DFT (PBE) predicts that rhombohedral La2YbO4 (R-3m, no. 166) has a volume of 16.3 Å³/atom. r2SCAN meta-GGA predicts that orthorhombic LiSi4C2N3 (C222_1, no. 20) has a magnetic moment of 0.00 μ_B/atom.